Calculated properties

Y2ZnIn (space group P4/mmm), (110) surface, 12.7 Å film by EV93 => density of states N(E) averaged over approximately E$_F$ ± 0.2 eV 0.967 states/eV per atom
AuGa$_2$ (1 1 1) (space group Fm$\bar{3}$m), 14.0 Å film by r2SCAN => density of states N(E) averaged over approximately E$_F$ ± 0.2 eV 0.376 states/eV per atom
Mo$_2$C (0 1 0) (space group Pnnm), 7.8 Å film by r2SCAN+SOC => density of states N(E) averaged over approximately E$_F$ ± 0.2 eV 0.774 states/eV per atom
CrPt$_5$, slab model of the (010) surface, about 12 Å thick by r2SCAN => density of states N(E) averaged over approximately E$_F$ ± 0.2 eV 1.173 states/eV per atom, degree of spin polarisation around E$_F$ 40.28 %, highest spin moment of any atom 3.037 μ_B
NiSi$_2$P$_3$ (1 0 0) (space group Imm2), 7.0 Å film by LDA (remark: doubtful) => density of states N(E) averaged over approximately E$_F$ ± 0.2 eV 0.172 states/eV per atom
Ba2Au6ZnGa (space group R-3m), (10-10) surface, 7.9 Å film by PBEsol => density of states N(E) averaged over approximately E$_F$ ± 0.2 eV 0.390 states/eV per atom
Mg$_2$ScPd (1 1 0) (space group F$\bar{4}$3m), 9.4 Å film by HSE06 => density of states N(E) averaged over approximately E$_F$ ± 0.2 eV 0.534 states/eV per atom
InCrO$_2$ (11$\bar{2}$0) (space group R$\bar{3}$m), 7.5 Å film by HSE06 => density of states N(E) averaged over approximately E$_F$ ± 0.2 eV 0.098 states/eV per atom, degree of spin polarisation around E$_F$ 3.37 %, highest spin moment of any atom 2.633 μ_B
Pt$_4$NiCu$_5$, slab model of the (100) surface, about 13 Å thick (on the ordered crystal's own axes), with Ag for the outermost Cu by r2SCAN => density of states N(E) averaged over approximately E$_F$ ± 0.2 eV 0.507 states/eV per atom, degree of spin polarisation around E$_F$ -21.86 %, highest spin moment of any atom 1.023 μ_B
Fe$_4$Pt$_2$Pd$_2$Ni (1 0 0) (space group C2/m), 21.5 Å film by HSE06 => density of states N(E) averaged over approximately E$_F$ ± 0.2 eV 0.346 states/eV per atom, degree of spin polarisation around E$_F$ -37.35 %, highest spin moment of any atom 3.555 μ_B
ScBiSe (space group P4/nmm), (110) surface, 5.4 Å film by PBEsol (remark: doubtful) => density of states N(E) averaged over approximately E$_F$ ± 0.2 eV 0.577 states/eV per atom
CoNi$_3$ (10$\bar{1}$0) (space group R$\bar{3}$m), 5.6 Å film by PBEsol => density of states N(E) averaged over approximately E$_F$ ± 0.2 eV 1.485 states/eV per atom, degree of spin polarisation around E$_F$ -78.43 %, highest spin moment of any atom 1.878 μ_B
Nb$_2$CSb (11$\bar{2}$0) (space group R$\bar{3}$m), 6.5 Å film by HSE06 => density of states N(E) averaged over approximately E$_F$ ± 0.2 eV 0.534 states/eV per atom
Ag$_4$Zn$_2$Ga$_5$ (0 0 1) (space group C2/m), 12.6 Å film by PBEsol (remark: doubtful) => density of states N(E) averaged over approximately E$_F$ ± 0.2 eV 0.305 states/eV per atom
Sc$_2$AsSe, slab model of the (11$\bar{2}$0) surface, about 10 Å thick ({110} on the underlying cubic axes), with Lu for the outermost Sc by r2SCAN => density of states N(E) averaged over approximately E$_F$ ± 0.2 eV 0.465 states/eV per atom
Sc$_4$NS (0 1 0) (space group C2/m), 10.0 Å film by HSE06 => density of states N(E) averaged over approximately E$_F$ ± 0.2 eV 0.617 states/eV per atom
ZrNi$_2$Si (space group P6$_3$/mmc) by BEEF-vdW => density of states N(E) averaged over approximately E$_F$ ± 0.2 eV 0.726 states/eV per atom
Ba$_2$Cu$_3$O$_5$ (0 1 0) (space group Immm), 7.9 Å film by HSE06 => density of states N(E) averaged over approximately E$_F$ ± 0.2 eV 0.267 states/eV per atom
NbW$_2$Mo$_4$ (1 0 0) (space group I4mm), 7.9 Å film by PBEsol => density of states N(E) averaged over approximately E$_F$ ± 0.2 eV 1.135 states/eV per atom
Hf$_3$ZrBi$_2$P$_2$ (11$\bar{2}$0) (space group P3m1), 7.6 Å film by HSE06 => density of states N(E) averaged over approximately E$_F$ ± 0.2 eV 0.464 states/eV per atom
CrRh8 (space group I4/mmm), (110) surface, 11.3 Å film by HSE06 => density of states N(E) averaged over approximately E$_F$ ± 0.2 eV 0.825 states/eV per atom
La$_2$NiAu$_2$ (0 0 1) (space group C2/m), 10.5 Å film by r2SCAN+rVV10 => density of states N(E) averaged over approximately E$_F$ ± 0.2 eV 0.829 states/eV per atom
Hf$_3$TaRh$_2$ (space group P4/mmm) by TASK => density of states N(E) averaged over approximately E$_F$ ± 0.2 eV 0.573 states/eV per atom
W$_7$Ag (0 1 0) (space group Cmmm), 11.1 Å film by PBEsol => density of states N(E) averaged over approximately E$_F$ ± 0.2 eV 0.730 states/eV per atom
HfZr$_5$Ru$_4$ (1 1 0) (space group P4/mmm), 4.6 Å film by r2SCAN+SOC (remark: doubtful) => density of states N(E) averaged over approximately E$_F$ ± 0.2 eV 0.807 states/eV per atom
ZrAuIn (11$\bar{2}$0) (space group P6$_3$/mmc), 4.8 Å film by HSE06 => density of states N(E) averaged over approximately E$_F$ ± 0.2 eV 0.834 states/eV per atom
Ti$_3$VC$_2$N$_2$ (0 1 0) (space group C2/m), 4.5 Å film by HSE06 (remark: doubtful: the average over energy may be far from the value at the Fermi level itself, and can even change the other way) => density of states N(E) averaged over approximately E$_F$ ± 0.2 eV 0.274 states/eV per atom
Hf$_2$Zr$_3$Rh$_3$ (1 0 0) (space group Immm), 8.5 Å film by PBEsol => density of states N(E) averaged over approximately E$_F$ ± 0.2 eV 0.875 states/eV per atom
MnFe$_3$CoNi (1 1 0) (space group P4mm), 5.2 Å film by r2SCAN => density of states N(E) averaged over approximately E$_F$ ± 0.2 eV 0.699 states/eV per atom, degree of spin polarisation around E$_F$ -63.16 %, highest spin moment of any atom 3.841 μ_B
Pd8In, (110) film, about 12 Å thick ({100} on the underlying cubic axes), with Pt for the outermost Pd by PBEsol (remark: doubtful) => density of states N(E) averaged over approximately E$_F$ ± 0.2 eV 1.310 states/eV per atom
MgZrZn$_2$ (1 1 0) (space group Fm$\bar{3}$m), 16.1 Å film by r2SCAN => density of states N(E) averaged over approximately E$_F$ ± 0.2 eV 0.400 states/eV per atom
PtAg$_8$ (0 0 1) (space group I4/mmm), 4.0 Å film by HISS (remark: doubtful) => density of states N(E) averaged over approximately E$_F$ ± 0.2 eV 0.231 states/eV per atom